Calculated properties

We ran r2SCAN meta-GGA on orthorhombic TbNiGe$_3$ (Cmmm, orthorhombic) and found that its V/N is 18 Å3/atom.
When monoclinic SrSm$_2$S$_2$F$_4$ (C2/m, monoclinic) is calculated with DFT (PBEsol), the ΔH$_f$ is -3.3 eV atom⁻¹.
We ran r2SCAN meta-GGA on SiO2: α-quartz with 2 F and 2 H added, and 1 O removed, in charge state +2, structure 6d2d38 and found that its energy difference ΔE with respect to the starting configuration is -1.27 eV.
We ran r2SCAN+rVV10 on the orthorhombic LaScSe$_3$ (111) surface (Pnma, orthorhombic) and found that its specific surface energy is 0.9 J/m2.
When hexagonal NaBaHTe (P$\bar{6}$m2, hexagonal) is calculated with r2SCAN+rVV10, the theoretical band gap is 2.2 eV.
We ran r2SCAN meta-GGA on TbCo2Ge2 (I4/mmm) and found that its density is 8.86 g/cm3, its formation energy with respect to competing phases is -64 meV atom⁻¹ and its density of states at the Fermi level is 0.50 per eV per atom.
We ran r2SCAN meta-GGA on Fe2P-type CoNiP and found that its V/N is 11 Å3/atom.
When orthorhombic Cu$_2$Al (Fddd, orthorhombic) is calculated with r2SCAN meta-GGA, the magnetization M is 0.0 μB per atom.
We ran HSE06 hybrid DFT on InNbO4 (P2/c) and found that its theoretical direct band gap is 4.96 eV.
We ran r2SCAN meta-GGA on the (110) surface of Ni2ZrAl (Fm-3m) (no spin) and found that its work function φ is 3.9 eV.
When trigonal Li$_2$ThBi$_2$ (P$\bar{3}$m1, trigonal) is calculated with r2SCAN with spin-orbit coupling, the VBM spin splitting (r2SCAN) is 0.000 meV, the r2SCAN Rashba coefficient α$_R$ at the valence band maximum is 0.00 eV Å, the conduction-band-edge spin splitting calculated with r²SCAN is 0.000 meV, the Rashba parameter at the conduction band minimum (r2SCAN) is 0.00 eV Å and the ΔE$_{valley}$ (VBM, r2SCAN) is 0.000 meV.
When H|Ge1Si1|Cl at +0.2% strain with 15×10¹² holes per cm² is calculated with r2SCAN meta-GGA, the Stark contribution to the band-gap shift is 8 meV.